Simulation summary

Task: estimate the DFT (r2SCAN) result for interfacial B at coincident Mo(001)/TiN(001) (one solute atom per 0.79 nm², matched at 8:9 surface cells, rotated by 45°, TiN strained by -0.7% and -0.7%) (remark: not checked against measurements; an idealized interface, with no sites tried inside the TiN).
Answer: free-surface segregation energy from an interstitial site in bulk Mo (negative if bound) (solute on the Mo fracture surface) -3.36 eV

Task: estimate the DFT (r2SCAN) result for B at the Σ5 (001) twist grain boundary in bcc Mo (one solute atom per 0.99 nm²) (remark: not checked against measurements).
Answer: free-surface segregation energy from an interstitial site in bulk Mo (negative if bound) (solute at its most stable site on either fracture surface) -3.10 eV

Q: What does DFT (r2SCAN) give for hydrogen at the coincidence-lattice interface of molybdenum (110) with the nitrogen-terminated (0001) face of WC-type TaN (one solute atom per 1.05 nm², matched at 15:14 surface cells, rotated by 0.4°, TaN strained by 1.4% and -0.7%) (remark: not checked against measurements; an idealized interface, with no sites tried inside the TaN; the fracture surfaces are metastable)?
A: The free-surface segregation energy from an interstitial site in bulk Mo (negative if bound) (solute on the Mo fracture surface) is -1.50 eV.

Q: What does DFT (r2SCAN) give for the Mo(110)/BCC Ta(110) coincidence interface doped with H (one solute atom per 0.63 nm², matched at 9:8 surface cells, rotated by 19.5°, Ta strained by 1.1% and 1.1%) (remark: not checked against measurements; an idealized interface, with no sites tried inside the Ta; an atom of the conductor has entered the other material)?
A: The free-surface segregation energy from an interstitial site in bulk Mo (negative if bound) (solute on the Mo fracture surface) is -1.36 eV.

Q: What does DFT (r2SCAN) give for C segregant at the coincidence interface between Mo(110) and β-Si3N4(0001) (one solute atom per 1.05 nm², matched at 15:2 surface cells, rotated by 19.5°, Si3N4 strained by 3.6% and 1.5%) (remark: not checked against measurements; an idealized interface, with no sites tried inside the Si3N4; the fracture surfaces are metastable; includes a transfer of charge that parted faces wouldn't have)?
A: The free-surface segregation energy from an interstitial site in bulk Mo (negative if bound) (solute on the Si3N4 fracture surface) is 0.67 eV.